First-principles data

Q: What does r2SCAN+rVV10 give for C6HF3N4 (P212121)?
A: The hole mass (along a) is 1.4 m_e, the hole mass (along c) is 26 m_e and the hole mass (along b) is 44 m_e.

Task: estimate the r²SCAN result for CsRb2LaF6 (C2/m).
Answer: nearest neighbours (La–F) 2.33 Å, nearest neighbours (Rb–F) 2.76 Å and nearest neighbours (Cs–F) 2.90 Å

Q: What does r²SCAN give for Cr3Rh3Ir2 (Immm)?
A: The magnetisation is 0.21 T and the spin polarisation at Fermi level is 10 %.

Task: estimate the r²SCAN result for Ca3AgAl3Ge2 (P-62m).
Answer: interband ε2 (0.5 eV) 7.5, interband ε2 (0.75 eV) 10, interband ε2 (1 eV) 18, interband ε2 (1.25 eV) 38, interband ε2 (1.5 eV) 31 and interband ε2 (2 eV) 31

Q: What does r2SCAN+rVV10 give for BaAuSnTe3 (P21/m)?
A: The states at the Fermi level is 0.35 per eV per atom.

Q: What does r2SCAN+rVV10 give for Ag2HgSnSeS3 (Cm)?
A: The mean Bader basin volume (Ag) is 22.3 Å³, the mean Bader basin volume (Hg) is 25.4 Å³, the mean Bader basin volume (Sn) is 19.5 Å³, the mean Bader basin volume (Se) is 30.7 Å³ and the mean Bader basin volume (S) is 26.6 Å³.

Q: What does r²SCAN give for ZrRhIn2 (I4/mmm)?
A: The nearest neighbours (Rh–In) is 2.76 Å, the nearest neighbours (Zr–Rh) is 2.87 Å and the nearest neighbours (In–In) is 3.10 Å.

Q: What does r²SCAN give for half-Heusler MgNiSb (F-43m)?
A: The interband ε2 (0.5 eV) is 18, the interband ε2 (0.75 eV) is 4.6, the interband ε2 (1 eV) is 2.5, the interband ε2 (1.25 eV) is 1.8, the interband ε2 (1.5 eV) is 3.4 and the interband ε2 (2 eV) is 4.1.